First-principles data

compound & space group & system & functional & remark & result \\
\hline
cubic C1 Ti1 & No. 225 & vacancy-mediated bismuth diffusion, substitutional on the Ti site, paired with V_Ti & RPBE on r2SCAN geometries & not checked against measurements & binding energy of the solute–vacancy pair (positive values mean binding) 3.09 eV \\
bilayer of SnSSe (Se-Sn-S from the bottom) on SnSSe (S-Sn-Se from the bottom) in AbC BcA stacking & - & stacking notation starts at the bottom, capitals mark anions & HSE06 on r2SCAN+rVV10 geometries & not checked against measurements & valence-band maximum (VBM) aligned to the vacuum above the slab (at a fraction 0.08 of the Γ→M line) -6.864 eV; layer 1 contribution to the VBM (layers counted from the bottom) 50 %; layer 2 contribution to the VBM (layers counted from the bottom) 50 %; CBM energy at the M point referenced to the top-surface vacuum level -5.406 eV; CBM weight on layer 1 from the bottom 50 %; CBM weight on layer 2 from the bottom 50 % \\
amorphous In-Ga-O with In:Ga = 1:1 & - & Ga atom (bonded to 4 O; 3.00 Å from the defect) at interstitial H (charge +1; as a hydroxyl; nearest metals Ga at 2.4 Å, Ga at 2.4 Å, In at 2.8 Å, In at 2.9 Å and Ga at 3.0 Å) & LAK on r2SCAN geometries & such values missed their lab check; a learned potential made the glass; includes a lasting rearrangement of the glass & ⁷¹Ga NMR quadrupolar coupling parameter C_Q 18.5 MHz \\
the reaction CCCH2CH2CH(O)CO* → CCCH2CH2CH(C)O* + O* on Ir(100) & - & - & harmonic transition-state theory on rev-vdW-DF2 & this method missed its lab check on barriers & log10 k$_{f}$(200 °C) in s⁻¹ 0.2; log10 k$_{f}$(300 °C) in s⁻¹ 2.3; log10 k$_{f}$(400 °C) in s⁻¹ 3.8; log10 of the reverse rate constant in s⁻¹ at 300 °C, per site at unit coverages 2.6 \\
the aqueous cleavage of the Ge-S bond of Ge(OH)3-SGeH3 (a cluster model of sulfur-passivated germanium) by HF & - & 3 further explicit waters, etchant at 1 mol/L, associative path & LC-ωPBE-D3(BJ)/SMD//B3LYP-D4 & this method missed its lab check & free energy of the pre-reaction complex with respect to the isolated reactants at 25 °C 20.1 kJ mol⁻¹; activation free energy ΔG‡ from the isolated reactants to TS1 at 25 °C (H transfer with formation of the Ge-F bond) 48.6 kJ mol⁻¹; G(first intermediate, adduct) − G(separated reactants) at 25 °C 33.2 kJ mol⁻¹; Gibbs free energy change from the isolated reactants to the second transition state (hydrogen transfer) at 25 °C 70.2 kJ mol⁻¹; Gibbs energy ΔG of the 2nd intermediate (addition complex) relative to the infinitely separated reactants at 25 °C 61.4 kJ mol⁻¹ \\
the gas-phase protolysis NbCp(CO)4 + CH3OH → Nb(CH3O)(CO)4 + CpH & - & - & ωB97X-D3(BJ) & - & length of the reacting Nb–C bond in the first reactant 2.38 Å; Nb–C Mayer bond order in the first reactant (reacting bond) 1.92; q$_{Hirshfeld}$(Nb) in the first reactant 0.33 e; second reactant's reacting H–O bond length 0.96 Å; MBO of the reacting H–O bond in reactant 2 0.98 \\
Zr(NMe2)4 adsorbed on α-cristobalite SiO2(101) with 4.9 F per nm² & - & coverage 0.61 per nm², reacted: split into ZrC6H18N3F (with F from the surface, on O and Si) and C2H6N (on Si), 1 Zr-N bond opened & RPBE-D3//r2SCAN+rVV10 & not checked against measurements; other products may be lower & energy change on reactive adsorption of the gas-phase molecule (negative if exothermic) -0.78 eV \\
corundum (Al$_{2}$O$_{3}$) & - & point defect Mn$_\text{Al}$, charge -1, spin 5/2, about C3 symmetry, nucleus: Al with 6 O at 1.90 to 1.93 Å, 2.76 Å from the atom with the most spin & HSE & the isotropic part lacks core polarization & ²⁷Al isotropic hyperfine coupling constant -0.40 MHz; ²⁷Al anisotropic hyperfine constant b (A∥ = a + 2b) 0.86 MHz \\
the reaction Mo(PhEt)2* → Mo(cyclo[C(CHCH3)CHCHCHCHCH])(PhEt)* + H* on Mo(321) precovered with 7.8 O per nm² & - & 1.67 nm² cell, PhEt: ethylbenzene & harmonic transition-state theory on r2SCAN+rVV10//rev-vdW-DF2 & the same calculation in rev-vdW-DF2 missed its lab check on clean surfaces' barriers; may be too fast, as any rise to the separated fragments isn't counted & log₁₀ of the reaction probability per gas-surface collision at 300 °C, without blocking by the layer 0.0 \\
clean Al(111) & - & etch step CH3Cl(g) → CH3 (on 1 Al) + Cl (on 1 Al) (CH3Cl breaking its C-Cl bond), 1.10 nm² slab cell & r2SCAN+rVV10 & not checked against measurements & binding energy of the reactant on the surface before reaction (negative if bound) -0.26 eV; reaction energy relative to the separated reactants -1.74 eV \\
PtSe$_{2}$-supported ZrSSe layer (S-Zr-Se upward) in AbC BaC registry & - & site order bottom to top, uppercase = anion, coherently strained layers & DFT-LDA & not checked against measurements & E$_{v}$ vs. top-surface vacuum level -5.866 eV; E$_{CBM}$ w.r.t. the vacuum above the top surface -5.485 eV \\
monoclinic HfO$_{2}$ & - & point defect Sr$_\text{Hf}$, charge -1, spin 1/2, about C1 symmetry, nucleus: Hf with 7 O at 1.97 to 2.30 Å, 2.09 Å from the atom with the most spin & HSE & this charge is never the stable one; the isotropic part lacks core polarization & isotropic hyperfine coupling constant of ¹⁷⁷Hf -22.9 MHz; ¹⁷⁷Hf dipolar HFC A$_{dip}$ (A∥ = A$_{iso}$ + 2A_dip) -1.07 MHz \\
OH/H$_{2}$O-terminated GaN(0001) (3:1, one adsorbate on each top Ga atom) & - & In atom (in C2H6In; bonded to 2 C, and to 2 O of the surface) of the adsorbed product of the step O-H* + InMe3 → O-InMe2* + CH4, at a coverage of 0.95/nm² & r2SCAN ΔSCF on r2SCAN+rVV10 geometries & its lab check passed, but had no case like this; the slab has an unscreened polarization field; the surface is metastable, as it has a lower form; the slab's own field lowers the top's lines by roughly 0.2 eV against the substrate's; its calibration, in a metal, may not carry over; the product may have lower forms & In 3d5/2 binding energy (referenced to the vacuum level of the adsorbate-free surface, calibrated to one measured line) 449.58 eV \\
bare GaAs (110) substrate & - & surface Ga atom (bonded to 3 As, and to F of the adsorbate; 0.3 Å below the adsorbate-free surface's top heavy atom) beside the adsorbed product of the step WF6 → WF5* + F*, at a coverage of 0.74/nm² & r2SCAN ΔSCF on r2SCAN+rVV10 geometries & its lab check passed, but had no case like this; the product may have lower forms; less sure, as electrons probably drifted into a level that the hole pulls down & Ga 2p3/2 BE shift from the substrate signal -0.02 eV; Ga 2p3/2 core-level shift from the substrate line (final-state part only) 0.53 eV \\
reaction RhCl3* → RhCl2* + Cl* on Si-terminated MnP-type RhSi(011) (axes b < a < c) precovered with 15.2 H per nm² & - & periodic surface cell of 1.58 square nanometres & optB88-vdW//rev-vdW-DF2 & the same calculation in rev-vdW-DF2 missed its lab check on clean surfaces' barriers; an adsorbed state may be short-lived; the saddle has no imaginary mode on a rigid slab & barrier height from the adsorbed reactant to the transition state 0.75 eV \\
H$_{3}$O⁺-assisted cleavage of the Ge–O bond by HF in water for the Ge(OH)-OGeOH cluster model of GeO & - & with 3 extra water molecules treated explicitly, 1 mol L⁻¹ preassembled etchant, via an associative pathway & r2SCAN-D4/SMD//B3LYP-D4 & this method missed its lab check; in ωB97M-V/SMD it lies below a neighboring minimum, so is no barrier from that side & Gibbs energy ΔG of transition state 3 (hydrogen transfer step) with respect to infinitely separated reactants at 25 °C -44.6 kJ mol⁻¹ \\